{"formula": "Fe5 Ni1", "sg": "Cmmm, #65", "xc": "EAM (force field)", "lowest optical phonon frequency at Γ (imaginary shown as negative) [cm-1]": 111.0}
{"formula": "InSb-I", "case": "(110) face, 6.9 Å thin film", "xc": "optB88-vdW", "remark": "doubtful: it includes the strain energy of another functional's geometry", "surface formation energy [J m⁻²]": 0.51}
{"formula": "N2 Na1 Ta1", "sg": "R-3m, #166", "case": "neutral N vacancy defect, 28-atom supercell, referenced to the pure elements", "xc": "DFT-PBEsol", "defect formation energy [eV]": 3.06}
{"formula": "Ga3 Nb1", "sg": "I4/mmm, #139", "xc": "DFT-PBEsol", "average DOS within approximately ±0.2 eV of the Fermi level [states/eV per atom]": 0.156}
{"formula": "Mo1 Ni4 Ti1", "sg": "C2/m, #12", "case": "(110) face, 5.0 Å thin film", "xc": "DFT-PBEsol", "mean distance to the closest neighbouring atom [Å]": 2.402, "film thickness measured between the outermost atomic centers [Å]": 3.905, "shortest interatomic distance [Å]": 2.387}
{"formula": "Hg3AsSe4I", "sg": "P63mc", "case": "sheet, 1 layer", "xc": "PBE+D3(BJ)", "remark": "doubtful", "CBM depth below vacuum [eV]": 3.91}
{"formula": "Cd2 Mg2 S1 Se3", "sg": "Cm, #8", "xc": "DFT-PBEsol", "longitudinal acoustic velocity (polycrystalline average) [km s⁻¹]": 4.089, "transverse elastic wave velocity in the polycrystal [km s⁻¹]": 1.875, "Debye temperature from elastic wave velocities [K]": 211.7}
{"formula": "Mo1 Si6 W2", "sg": "C222, #21", "xc": "DFT-PBE", "a-axis lattice constant [Å]": 4.616, "b [Å]": 8.004, "cell parameter along the c axis [Å]": 6.637, "volumetric mass density [g/cm3]": 8.561, "mean distance to the closest neighbouring atom [Å]": 2.574, "shortest interatomic distance [Å]": 2.568}
{"formula": "PtSeTe", "sg": "P3m1", "case": "(11-20) surface, 9.8 Å film", "xc": "DFT-PBEsol", "average DOS within approximately ±0.2 eV of the Fermi level [states/eV per atom]": 0.291}
{"formula": "Ni1 Pt1 Ru2", "sg": "Cm, #8", "case": "(010) face, 6.6 Å thin film", "xc": "DFT-PBE", "E_vac − EF [eV]": 4.45}
{"formula": "Co1 Ni1 Pt1", "sg": "P2/m, #10", "xc": "DFT-PBE", "E_f [eV atom⁻¹]": -0.06}
{"formula": "MoO3-II", "sg": "P2_1/m, #11", "case": "isolated sheet, number of layers: 3", "xc": "DFT (r2SCAN)", "orientationally averaged effective hole mass (harmonic average) [m0]": 1.161}
{"formula": "Heusler MnCo2Sb", "case": "(110) face, 6.3 Å thin film", "xc": "r2SCAN+rVV10", "E_vac − EF [eV]": 4.44}
{"formula": "Hf3 N4 Nb1", "sg": "Pm-3m, #221", "xc": "LAK", "remark": "doubtful: it includes the strain energy of another functional's geometry", "formation energy referenced to the Fm-3m phases of HfN and NbN [meV per atom]": -18.11}
{"formula": "Al3 As1 N1 P1", "sg": "P3m1, #156", "case": "(11-20) face, 5.5 Å thin film", "xc": "HSEsol", "CBM depth below vacuum [eV]": 4.38}
{"formula": "Bi2 Ca1", "sg": "Cmcm, #63", "case": "(001) face, 4.5 Å thin film", "xc": "revPBE+D3(BJ)", "remark": "doubtful", "average DOS within approximately ±0.2 eV of the Fermi level [states/eV per atom]": 0.791}
{"formula": "Cu3 Ga2 In1 S3 Se3", "sg": "P31m, #157", "xc": "DFT-PBE", "remark": "doubtful: it includes the strain energy of another functional's geometry", "formation energy referenced to the P3m1 phases of CuInSSe and CuGaSSe [meV per atom]": -3.644}
{"formula": "CaCu5-type YCu5", "sg": "P6/mmm", "case": "neutral Cu vacancy (8-fold site), 36-atom cell", "xc": "DFT (LDA)", "average DOS within approximately ±0.4 eV of the Fermi level [states/eV per atom]": 0.509}
{"formula": "Co1 Mn1 Sb4", "sg": "P2/m, #10", "xc": "DFT-PBE", "average DOS within approximately ±0.4 eV of the Fermi level [states/eV per atom]": 0.540, "spin polarization near the Fermi level [%]": -32.50, "maximum site-projected spin moment [μ_B]": 2.385}
{"formula": "Al1 O4 Ta1", "sg": "C2/m, #12", "xc": "SevenNet-0 (machine-learned potential)", "E_f [eV atom⁻¹]": -2.98}
{"formula": "Al1 As2 Ga2 Sb1", "sg": "Imm2, #44", "case": "(010) face, 8.3 Å thin film", "xc": "DFT-PBEsol", "mean distance to the closest neighbouring atom [Å]": 2.486, "film thickness measured between the outermost atomic centers [Å]": 6.834, "shortest interatomic distance [Å]": 2.437}
{"formula": "La1 Pd2 Sb2", "sg": "P4/nmm, #129", "case": "(100) face, 9.3 Å thin film", "xc": "DFT (r2SCAN)", "remark": "doubtful", "average DOS within approximately ±0.2 eV of the Fermi level [states/eV per atom]": 0.447}
{"formula": "antiperovskite Sr3PbO", "sg": "Pm-3m", "case": "neutral Pb vacancy, 40-atom cell, from the pure elements", "xc": "MACE-MPA-0 (machine-learned potential)", "defect formation energy [eV]": 3.19}
{"formula": "Nb1 W1", "sg": "Cmme, #67", "case": "(010) face, 6.9 Å thin film", "xc": "DFT (LDA)", "calculated band-gap energy [eV]": 0.00}
{"formula": "ScIn2GaN4", "sg": "R-3m", "case": "(11-20) surface, 6.4 Å film", "xc": "DFT-PBEsol", "E_vac − EF [eV]": 4.68}
{"formula": "C5 Ge5 Si2", "sg": "Pm, #6", "case": "neutral C vacancy defect (site 5 of 5), supercell size: 24 atoms", "xc": "DFT-PBEsol", "displacement d_max of the most displaced host atom [Å]": 0.365}
{"formula": "Ir1 Sn2", "sg": "Fm-3m, #225", "case": "(110) face, 9.0 Å thin film", "xc": "PET-OMAD-S (machine-learned potential)", "surface formation energy [J m⁻²]": 0.99}
{"formula": "Mo3 N4 Ti1", "sg": "P-6m2, #187", "case": "neutral Mo vacancy defect (site 1 of 2), (0001)-oriented, in-plane biaxial strain of +1.5%, supercell size 32 atoms", "xc": "DFT-PBE", "average DOS within approximately ±0.4 eV of the Fermi level [states/eV per atom]": 0.491}
{"formula": "Cd2 S2 Se1 Zn1", "sg": "P3m1, #156", "xc": "DFT-PBE", "calculated band-gap energy [eV]": 0.62}
{"formula": "Ba1 O6 Sc2 Zr1", "sg": "Pmc2_1, #26", "xc": "DFT-PBEsol", "volume per atom [Å³ per atom]": 12.6}
{"formula": "PdZrWS6", "sg": "Cm", "xc": "PBE+D3(BJ)", "average layer-to-layer distance [Å]": 5.570}
{"formula": "Ga3 In3 Se4 Te2", "sg": "Cm, #8", "xc": "PBE+D3(BJ)", "calculated band-gap energy [eV]": 0.35}